First-principles data

Within r2SCAN, a Ga atom (bonded to 4 O; 3.94 Å from the defect) at interstitial H (charge -1; as a hydroxyl; nearest metals Zn at 2.4 Å, Zn at 2.4 Å, Ga at 2.7 Å, In at 3.0 Å and Zn at 3.4 Å) in amorphous InGaZnO4 of low density (5.24 g/cm³) (remark: not checked against measurements; a learned potential made the glass; metals trap two of the electrons, and in HSE06 such forms are almost never as stable as charge +1; includes a lasting rearrangement of the glass; without the cell's charged background, about 0.2 eV higher per unit of positive charge; with the core hole its sign may differ) is found to have a Ga 1s BE shift (initial state only) vs. mean Ga BE of the defect-free film of -0.28 eV and a defect-induced initial-state shift in the Ga 1s binding energy of the same atom of 0.02 eV.